Ca2Y2Au3 (R-3m) by LDA -> DOS within ~0.2 eV of EF 0.678 states/eV per atom
(1 0 0) Co2Pd6Ni surface (Fmmm), d_slab = 5.7 Å by r2SCAN -> DOS within ~0.2 eV of EF 0.748 states/eV per atom, spin polarization near the Fermi level -56.72 %, largest local magnetic moment (spin contribution) 2.338 Bohr magnetons
Hf4GaSnN2 (P-6m2), (11-20) surface, 4.8 Å film by r2SCAN -> DOS within ~0.2 eV of EF 0.538 states/eV per atom
V3C (Cmcm) by LDA -> DOS within ~0.2 eV of EF 0.550 states/eV per atom
(0 1 0) In4GaTe5 surface (Immm), d_slab = 6.1 Å by HSE06 (remark: doubtful) -> DOS within ~0.2 eV of EF 0.266 states/eV per atom
K2NaCdF6 (I4/m) by r2SCAN (remark: doubtful: the average over energy may be far from the value at the Fermi level itself, and can even change the other way) -> DOS within ~0.2 eV of EF 0.917 states/eV per atom
AgCu5Zn4 (P4/mmm) by r2SCAN -> DOS within ~0.2 eV of EF 0.253 states/eV per atom
SrMgZn, (001) film, about 8 Å thick (on the ordered crystal's own axes), with Ba for the outermost Sr by r2SCAN -> DOS within ~0.2 eV of EF 0.873 states/eV per atom
Mg2Ga (P-62m), (10-10) surface, 6.7 Å film by r2SCAN (remark: doubtful) -> DOS within ~0.2 eV of EF 0.269 states/eV per atom
(1 1 0) Ti3TaIn2 surface (P4/mmm), d_slab = 4.6 Å by r2SCAN+SOC -> DOS within ~0.2 eV of EF 1.401 states/eV per atom
(10-10) CaPt2 surface (P6_3/mmc), d_slab = 4.6 Å by SOGGA -> DOS within ~0.2 eV of EF 0.983 states/eV per atom
(1 0 0) BaFeP surface (P4/nmm), d_slab = 9.5 Å by HSE06 -> DOS within ~0.2 eV of EF 0.557 states/eV per atom